formula & case & theory & remark & electronic energy of reaction [eV] & Gibbs free energy change at 200 °C for gaseous reactants and products each at 1 bar [eV] & Gibbs free energy change at 300 °C for gaseous reactants and products each at 1 bar [eV] & Gibbs free energy change at 400 °C for gaseous reactants and products each at 1 bar [eV] \\
\hline
reaction Ru(CO)5(g) + 5/2 O2(g) → Ru(s) + 5 CO2(g) & - & r2SCAN+rVV10//rev-vdW-DF2 & this method missed its lab check, putting depositions too far uphill & -12.52 & -12.87 & -12.97 & -13.07 \\
reaction Rh(EtCp)(chd)(g) + 13 NH3(g) → Rh(s) + 13 HCN(g) + 43/2 H2(g) & chd: 1,3-cyclohexadiene & rev-vdW-DF2 & this method missed its lab check, putting depositions too far uphill & 28.03 & 9.82 & 7.06 & 4.24 \\
reaction 3 Mo(PF3)6(g) + SiH3N(CH3)2(g) → Mo3Si(s) + 18 PF3(g) + CH3NCH2(g) + 2 H2(g) & - & r2SCAN+rVV10//rev-vdW-DF2 & this method missed its lab check, putting depositions too far uphill & 13.20 & -1.34 & -4.05 & -6.72 \\
reaction Ru(C6H6)(chd)(g) + AlCl3(g) + 1/2 H2(g) → RuAl(s) + 2 C6H6(g) + 3 HCl(g) & chd: 1,3-cyclohexadiene & rev-vdW-DF2 & this method missed its lab check, putting depositions too far uphill & 0.71 & -1.13 & -1.46 & -1.80 \\
reaction IrCp(CO)2(g) + 1/2 chd(g) → Ir(s) + 1/2 C6H6(g) + CpH(g) + 2 CO(g) & chd: 1,3-cyclohexadiene & RPBE//rev-vdW-DF2 & this method missed its lab check, putting depositions too far uphill & 1.11 & -0.39 & -0.67 & -0.94 \\
reaction Rh(s) + Al(CH3)3(g) → RhAl(s) + 3/4 C(s) + 9/4 CH4(g) & - & RPBE//rev-vdW-DF2 & this method missed its lab check, putting depositions too far uphill & -3.27 & -3.58 & -3.65 & -3.71 \\
the reaction Ru(Me-amd)2(CO)2(g) + SiH3N(CH3)2(g) → RuSi(s) + 2 CH3NCCH2(g) + CH3NCH2(g) + 2 HCN(g) + 2 CO(g) + 5 H2(g) & Me-amd: N,N'-dimethylacetamidinate & rev-vdW-DF2 & this method missed its lab check, putting depositions too far uphill & 9.09 & 1.07 & -0.32 & -1.72 \\
Mo(s) formation from Mo(PF$_3$)$_6$(g) and 18 H$_2$O(g) with 9 O$_2$(g), 6 PH$_3$(g) and 18 HF(g) as by-products & - & rev-vdW-DF2 & this method missed its lab check, putting depositions too far uphill & 55.11 & 42.89 & 40.81 & 38.74 \\
reaction Ti(C6H6)2(g) + Al(C2H5)3(g) → TiAl(s) + 3/2 C6H6(g) + 9/2 C2H4(g) & - & RPBE//rev-vdW-DF2 & this method missed its lab check, putting depositions too far uphill & 1.21 & -1.71 & -2.27 & -2.83 \\
reaction Cu(hfac)(vtms)(g) + 3 Al(CH3CH(CH2)CH3)3(g) → CuAl2(s) + Al(CH3CH(CH2)CH3)2(hfac)(g) + vtms(g) + 7/2 CH3CH(CH3)CH3(g) + 7/2 CH3C(CH2)CH3(g) & hfac: hexafluoroacetylacetonate, vtms: vinyltrimethylsilane, SiC5H12 & optB88-vdW//rev-vdW-DF2 & this method missed its lab check, putting depositions too far uphill & -2.13 & -5.88 & -6.62 & -7.35 \\
reaction MoO2Br2(g) + 5/2 Si2H6(g) → MoSi2(s) + SiBr2(g) + 2 SiO(g) + 15/2 H2(g) & - & r2SCAN+rVV10//rev-vdW-DF2 & this method missed its lab check, putting depositions too far uphill & 1.88 & -2.27 & -3.06 & -3.85 \\
reaction 4 Al(C2H5)3(g) + 2 Ti(CH3)Cl3(g) → TiAl2(s) + 2 Al(C2H5)2Cl(g) + TiCl4(g) + 9 C2H2(g) + 14 H2(g) & - & optB88-vdW//rev-vdW-DF2 & this method missed its lab check, putting depositions too far uphill & 26.03 & 10.69 & 8.16 & 5.61 \\
the reaction IrSi(s) + SiHCl3(g) → 1/4 Ir4Si5(s) + 3/4 SiCl4(g) + 1/2 H2(g) & - & r2SCAN+rVV10//rev-vdW-DF2 & not checked against measurements & -0.14 & -0.19 & -0.20 & -0.20 \\
reaction Sc(MeCp)3(g) + 3 Al(CH3)3(g) → Al3Sc(s) + 3 cyclo[C(CH2)CHCHCHCH](g) + 9/2 C2H4(g) + 6 H2(g) & - & r2SCAN+rVV10//rev-vdW-DF2 & this method missed its lab check, putting depositions too far uphill & 11.34 & 4.96 & 3.88 & 2.80 \\
reaction Ti(C6H6)2(g) + 3 AlH3(N(CH3)3)(g) → Al3Ti(s) + C6H6(g) + 3 N(CH3)3(g) + 9/4 C2H4(g) + 3/2 CH4(g) & - & r2SCAN+rVV10//rev-vdW-DF2 & this method missed its lab check, putting depositions too far uphill & -2.82 & -4.87 & -5.40 & -5.92 \\
the reaction 2 Ru(C6H6)(chd)(g) + 3 SiH2I2(g) → Ru2Si3(s) + 4 C6H6(g) + 5 H2(g) + 3 I2(g) & chd: 1,3-cyclohexadiene & rev-vdW-DF2 & this method missed its lab check, putting depositions too far uphill & -1.62 & -6.14 & -6.96 & -7.77 \\
reaction Ni(tmeda)Cl2(g) + 5/2 SiH3N(CH3)2(g) → NiSi2(s) + tmeda(g) + 1/2 SiCl4(g) + 5/2 CH3NCH2(g) + 5 H2(g) & tmeda: tetramethylethylenediamine & rev-vdW-DF2 & this method missed its lab check, putting depositions too far uphill & 1.35 & -2.67 & -3.36 & -4.06 \\
reaction 2 NiCp2(g) + Si3H8(g) → Ni2Si(s) + 2 cyclo[CH(SiH3)CHCHCHCH](g) + 2 CpH(g) & - & RPBE//rev-vdW-DF2 & this method missed its lab check, putting depositions too far uphill & -3.31 & -3.75 & -3.87 & -3.97 \\
reaction of gaseous TiI4 with 8 SiH3Cl(g) to give solid TiSi2, 4 SiCl2(g), 2 SiI2(g) and 12 H2(g) & - & optB88-vdW//rev-vdW-DF2 & this method missed its lab check, putting depositions too far uphill & 8.09 & 2.20 & 1.11 & 0.01 \\
reaction Nb(N(CH3)2)5(g) + 19/2 SiH2Cl2(g) → NbSi2(s) + 4 SiHCl3(g) + 7/2 SiCl2(g) + 5 HCN(g) + 10 H2(g) + 5 CH4(g) & - & rev-vdW-DF2 & this method missed its lab check, putting depositions too far uphill & 9.79 & -2.92 & -5.20 & -7.49 \\
reaction 2 CoCp(CO)2(g) + 5 Al(CH3)3(g) + 15/2 H2(g) → Co2Al5(s) + 2 CH3CHCH2(g) + 2 C2H4(g) + 4 CO(g) + 10 CH3(g) + 5 CH4(g) & - & RPBE//rev-vdW-DF2 & this method missed its lab check, putting depositions too far uphill & 11.06 & 5.66 & 4.50 & 3.39 \\
reaction 7 NiSi2(s) + Ni(CH2CHCH2)2(g) → 8 NiSi(s) + 6 SiC(s) + 5 H2(g) & - & r2SCAN+rVV10//rev-vdW-DF2 & this method missed its lab check, putting depositions too far uphill & -5.16 & -7.73 & -8.06 & -8.40 \\